DFT results

Q: What does transition-state theory on PBEsol with r2SCAN+rVV10's prefactor give for an isolated W adatom on Cu(111) with 25% Sn in the top layer (remark: not checked against measurements; the adatom is metastable, as it's lower once it enters or rearranges the surface; functionals disagree on its spin; the added element's arrangement is assumed)?
A: The single-path hopping rate in the most favourable direction at 25 °C is 61 s⁻¹, the single-path hopping rate in the most favourable direction at 100 °C is 8200 s⁻¹, the single-path hopping rate in the most favourable direction at 250 °C is 2.2e+06 s⁻¹ and the single-path hopping rate in the most favourable direction at 400 °C is 4.8e+07 s⁻¹.